{"compound": "Na3SrTa4O12", "space_group": "Im-3", "method": "DFT-r2SCAN", "B_0 [GPa]": 150}
{"compound": "K1 Nb1 Se2", "space_group": "P-6m2, #187", "method": "r²SCAN+rVV10", "B_0 [GPa]": 67}
{"compound": "B2 Se4 Zn1", "space_group": "I-4, #82", "method": "DFT-PBEsol", "B_0 [GPa]": 70}
{"compound": "Nb5SiSb2", "space_group": "I4/mcm", "method": "r²SCAN+rVV10", "B_0 [GPa]": 182}
{"compound": "Co3 O6 Y1", "space_group": "P21/c, #14", "method": "DFT-r2SCAN", "B_0 [GPa]": 222}
{"compound": "Hf1 N2 Zn1", "space_group": "Pmc21, #26", "method": "DFT-PBEsol", "B_0 [GPa]": 152}
{"compound": "double perovskite Ba2YSbO6", "method": "DFT-r2SCAN", "B_0 [GPa]": 144}
{"compound": "N7 O1 Zr8", "space_group": "Fm-3m, #225", "method": "DFT-r2SCAN", "B_0 [GPa]": 250}